According to DFT-r2SCAN, ZnCdMg2Se3S (Cm, No. 8) has a volumetric mass density of 4.109 g/cc, a ⟨dNN⟩ of 2.448 Å, a cell length a of 8.299 Å, a b-axis lattice constant of 8.317 Å, a unit-cell parameter c of 7.114 Å and a cell angle beta (conventional cell) of 125.4 °. According to DFT-r2SCAN, Sc2SnSb (R-3m) has a volumetric mass density of 5.387 g/cc, a ⟨dNN⟩ of 2.926 Å, a cell length a of 4.009 Å, a unit-cell parameter c of 21.95 Å and an average distance from the Sb site to its 6 nearest neighbors of 2.902 Å.